{"formula": "orthorhombic LaCuAuGa2", "sg": "Imm2, no. 44", "xc": "r2SCAN meta-GGA", "ρλ along the worst axis [×10⁻¹⁶ Ω m²]": 15.9}
{"formula": "Ca3PdGa3Sn2", "sg": "P-62m", "xc": "r2SCAN meta-GGA", "Ca-3d N(EF) per eV per Ca atom": 0.22, "Pd-4d N(EF) per eV per Pd atom": 0.11, "Ga-4s N(EF) per eV per Ga atom": 0.075, "Ga-4p N(EF) per eV per Ga atom": 0.28, "Sn-5s N(EF) per eV per Sn atom": 0.016, "Sn-5p N(EF) per eV per Sn atom": 0.33}